First-principles data

Task: estimate the DFT-LDA result for polar o-HfO2 co-doped on the cation sublattice with Al (6.25%) and W (3.12%) (mechanically free, single Hf29Al2WO64 SQS, monodomain, long axis as 1, polarization as 3, sign of P taken from the fluorite reference) (remark: not checked against measurements).
Answer: elastic stiffness coefficient c11 (Voigt notation) 383 GPa, elastic stiffness coefficient c22 (Voigt notation) 404 GPa, elastic stiffness coefficient c33 (Voigt notation) 399 GPa, elastic stiffness coefficient c23 (Voigt notation) 136 GPa, elastic stiffness coefficient c13 (Voigt notation) 117 GPa and elastic stiffness coefficient c12 (Voigt notation) 148 GPa

Task: estimate the hybrid DFT (HSE06) result for Hf on Al's site next to Mg on Al's site in θ-Al2O3 (C2/m) (in its lowest form at each charge) (remark: the supercell may bias an open shell's anisotropy; not checked against measurements).
Answer: variation in defect formation energy with Fermi level at the top of the valence band, charge state -1, isotropic volume change of -1.5% 329 meV, variation in defect formation energy with Fermi level at the top of the valence band, charge state -1, isotropic volume change of +1.5% -325 meV, change in defect formation energy at -2% biaxial strain in the (001) plane for charge state -1, with the Fermi level at the VBM 792 meV, change in defect formation energy at +2% biaxial strain in the (001) plane for charge state -1, with the Fermi level at the VBM -811 meV, ΔE^f (q = -1, E_F = E_v, σ ∥ [100], ε = -1%) 98 meV and ΔE^f (q = -1, E_F = E_v, σ ∥ [100], ε = +1%) -97 meV

Q: What does r²SCAN ΔSCF give for a C–Sr defect pair (C_O–Sr_Hf) in monoclinic HfO2 (P21/c) (charge +2, on the O site with 3 Hf at 2.04 to 2.14 Å, atom: C with 2 O at 1.30 to 1.35 Å and 2 Hf at 2.38 to 2.58 Å, part of the defect) (remark: such values missed their lab check; less sure, as charge may have moved towards the hole)?
A: The ΔE_B(C 1s) relative to C_i (q = +4) is -3.60 eV and the C 1s XPS shift due to final-state effects (referenced to interstitial carbon in the +4 charge state) is -0.45 eV.

Task: estimate the DFT (r2SCAN) result for a Zn atom (bonded to 4 O; 3.43 Å from the defect) at interstitial H (charge -1; as H on metal; nearest metals Zn at 1.8 Å, In at 2.0 Å, Zn at 2.6 Å, Ga at 2.8 Å and Ga at 2.9 Å) in amorphous 1:3:2 indium-gallium-zinc oxide (remark: such values missed their lab check; a learned potential made the glass; usually not the lowest form at this charge).
Answer: ⁶⁷Zn quadrupole coupling constant (C_Q) 16.7 MHz and quadrupolar asymmetry parameter η_Q 0.25